Calculated properties

Crystal	Symmetry	Functional	Result
Cu2InBS4	I-4	B3LYP	net magnetic moment 0.00 μB per atom
Sc2ZrO5	Pnma	r2SCAN, of the electrons alone, at long wavelengths	birefringence 0.056; refractive index 2.292